First-principles data

## C18H18Cl2N2 (P21/c)
r2SCAN+rVV10 shifted to the HSE06 gap results
refractive index at long wavelengths: 1.81
electronic permittivity: 3.27
refractive index at 589 nm: 1.87
birefringence at long wavelengths: 0.403
birefringence at 589 nm: 0.481
Abbe number: 15

## monoclinic RbBi2F8 (C2/m, No. 12)
r2SCAN results
plasma frequency: 1.70 eV
rms Fermi velocity: 2.68 ×10⁵ m/s
resistivity times mean free path: 47.7 ×10⁻¹⁶ Ω m²
lowest plasma frequency: 1.00 eV
highest plasma frequency: 2.46 eV
resistivity times mean free path along best axis: 23.2 ×10⁻¹⁶ Ω m²

## triclinic Ag3Mn(PO4)2 (P-1, No. 2)
r2SCAN+U results
bulk over shear modulus: 2.88
longitudinal sound speed: 4.99 km/s
transverse sound speed: 2.43 km/s
mean sound speed: 2.73 km/s
Debye temperature: 354 K
minimum lattice thermal conductivity: 1.0 W/(m K)

## W3Al4 (I4/mmm)
r2SCAN results
volume: 15.3 Å³/atom